Computed values

Nb4Ir5Sb5 (niobium iridium antimonide) in I-4
functional: DFT-r2SCAN
bulk elastic modulus: 167 GPa

K3MnH5 (potassium manganese hydride) in I4/mcm
functional: DFT-r2SCAN
bulk elastic modulus: 16 GPa

Fe8Si2B3 in Pmmn
functional: DFT-r2SCAN
bulk elastic modulus: 206 GPa

Ni4Pt4Ga intermetallic in I4/mmm
functional: DFT-r2SCAN
bulk elastic modulus: 227 GPa

Cs2LiCr3F12 in R-3m
functional: r2SCAN+U
bulk elastic modulus: 50 GPa

Sc8C4N in R-3m
functional: DFT-r2SCAN
bulk elastic modulus: 111 GPa

Ba2NiZrS5 in Cmc21
functional: r2SCAN+rVV10
bulk elastic modulus: 50 GPa

ordered ScTe0.25Se0.75 in Pmmm
functional: DFT-r2SCAN
bulk elastic modulus: 80 GPa

Fe5Al4 in I4/mmm
functional: DFT-r2SCAN
bulk elastic modulus: 137 GPa

Ni3AuO in Pm-3m
functional: DFT-r2SCAN
bulk elastic modulus: 148 GPa

Nd2NiO4 (neodymium nickel oxide) in Cmce
functional: r2SCAN+U
bulk elastic modulus: 154 GPa

florenskyite (FeTiP)
functional: DFT-r2SCAN
bulk elastic modulus: 168 GPa